## wurtzite ZnO, Ga_Zn–Al_Zn
r²SCAN results
relative energy of the most stable configuration found at 4.56 Å separation (q = +2, closest pair set to zero): -0.24 eV

## wurtzite GaN (P63mc), Be on Ga's site next to Sn on Ga's site
r²SCAN results
relative energy of the most stable configuration found at 4.5 Å separation (q = 0, closest pair set to zero): 0.19 eV

## α-Al2O3 (R-3c), Hf on Al's site next to Mg on Al's site
r²SCAN results
relative energy of the most stable configuration found at 3.85 Å separation (q = 0, closest pair set to zero): 0.18 eV

## monoclinic ZrO2, Ga_Zr–F_O
r²SCAN results
relative energy of the most stable configuration found at 3.61 Å separation (q = 0, closest pair set to zero): 0.37 eV
relative energy of the most stable configuration found at 3.75 Å separation (q = 0, closest pair set to zero): 0.41 eV
relative energy of the most stable configuration found at 3.96 Å separation (q = 0, closest pair set to zero): 0.37 eV
relative energy of the most stable configuration found at 4.31 Å separation (q = 0, closest pair set to zero): 0.34 eV
relative energy of the most stable configuration found at 4.57 Å separation (q = 0, closest pair set to zero): 0.37 eV
relative energy of the most stable configuration found at 4.81 Å separation (q = 0, closest pair set to zero): 0.37 eV

## zinc-blende GaP (F-43m, no. 216), Va_Ga–S_P
r²SCAN results
relative energy of the most stable configuration found at 4.52 Å separation (q = -2, closest pair set to zero): 0.82 eV

## Ga1 In1 O4 Zn1 (P2/m, no. 10), N_O–Mg_Zn, an ordered alloy
r²SCAN results
relative energy of the most stable configuration found at 3.79 Å separation (q = -1, closest pair set to zero): -0.09 eV
relative energy of the most stable configuration found at 3.85 Å separation (q = -1, closest pair set to zero): -0.10 eV
relative energy of the most stable configuration found at 4.04 Å separation (q = -1, closest pair set to zero): -0.11 eV
relative energy of the most stable configuration found at 5.02 Å separation (q = -1, closest pair set to zero): -0.10 eV

## β-Ga2O3 (C2/m), Cl on O's site next to Hf on Ga's site
r²SCAN results
relative energy of the most stable configuration found at 3.53 Å separation (q = +2, closest pair set to zero): -0.58 eV
relative energy of the most stable configuration found at 3.65 Å separation (q = +2, closest pair set to zero): -0.67 eV
relative energy of the most stable configuration found at 4.4 Å separation (q = +2, closest pair set to zero): -0.43 eV

## monoclinic HfO2 (P21/c, no. 14), Ta_Hf–N_O
r²SCAN results
relative energy of the most stable configuration found at 3.84 Å separation (q = 0, closest pair set to zero): 0.39 eV
relative energy of the most stable configuration found at 4.02 Å separation (q = 0, closest pair set to zero): 0.40 eV
relative energy of the most stable configuration found at 4.24 Å separation (q = 0, closest pair set to zero): 0.40 eV
relative energy of the most stable configuration found at 4.36 Å separation (q = 0, closest pair set to zero): 0.42 eV
relative energy of the most stable configuration found at 4.45 Å separation (q = 0, closest pair set to zero): 0.39 eV
relative energy of the most stable configuration found at 4.49 Å separation (q = 0, closest pair set to zero): 0.32 eV